Within GGA-PBEsol, bulk diffusion of C in Cu (remark: the same calculation in r2SCAN missed its lab check) is found to have a Q_d, including any defect formation of 1.20 eV. Within GGA-PBEsol, Cr diffusion in bulk hcp Ru (remark: the same calculation in r2SCAN missed its lab check) is found to have a Q_d, including any defect formation of 5.20 eV. Within r²SCAN, Y diffusion in bulk Rh (remark: this method missed its lab check) is found to have a Q_d, including any defect formation of 3.13 eV. Within RPBE, Nb diffusion along the Σ17 (530)[001] symmetric tilt grain boundary in bcc Mo (remark: the same calculation in r2SCAN missed its lab check) is found to have an activation energy Q for diffusion parallel to [001], incl. any defect formation of 2.90 eV and an activation energy Q for diffusion parallel to [35̄0], incl. any defect formation of 3.06 eV. O diffusion along the Σ19 (116)[1-10] symmetric tilt grain boundary in bcc W was studied in GGA-PBEsol (remark: the same calculation in r2SCAN missed its lab check), where its activation energy Q for diffusion parallel to [11̄0], incl. any defect formation equals 0.97 eV, its activation energy Q for diffusion parallel to [331̄], incl. any defect formation equals 3.33 eV, its minimum activation energy over directions, referenced to bulk diffusion equals 0.76 eV and its Q_gb,min − Q_bulk + E_seg equals -2.65 eV. Ta diffusion along the Σ11 [11̄0] symmetric tilt boundary with a (113) boundary plane in fcc Ir was studied in RPBE (remark: the same calculation in r2SCAN missed its lab check), where its activation energy Q for diffusion parallel to [11̄0], incl. any defect formation equals 2.56 eV, its activation energy Q for diffusion parallel to [332̄], incl. any defect formation equals 3.69 eV, its minimum activation energy over directions, referenced to bulk diffusion equals -1.55 eV and its Q_gb,min − Q_bulk + E_seg equals -1.63 eV. fluorine interfacial diffusion at the coincidence-lattice interface of Ir(111) against O-terminated SiO₂ α-quartz (0001) (near-coincidence 13:4 cell, rotated through 13.9°, SiO₂ layer under -0.4% and -0.4% in-plane strain) was studied in r²SCAN (remark: this method missed its lab check; an idealized interface; metastable, as the host can rebuild around the defect; some host atoms leave their sites in the lowest form; the defect probably lies lower away from the interface), where its activation energy Q for diffusion parallel to [1̄01], incl. any defect formation equals 1.29 eV, its activation energy Q for diffusion parallel to [12̄1], incl. any defect formation equals 1.29 eV, its minimum activation energy over directions, referenced to bulk diffusion equals -1.65 eV and its Q_gb,min − Q_bulk + E_seg equals -5.65 eV. H diffusion along the Σ11 (113)[1-10] symmetric tilt grain boundary in fcc Ag was studied in r²SCAN (remark: this method missed its lab check), where its activation energy Q for diffusion parallel to [11̄0], incl. any defect formation equals 0.13 eV, its activation energy Q for diffusion parallel to [332̄], incl. any defect formation equals 0.19 eV, its minimum activation energy over directions, referenced to bulk diffusion equals -0.05 eV and its Q_gb,min − Q_bulk + E_seg equals -0.14 eV.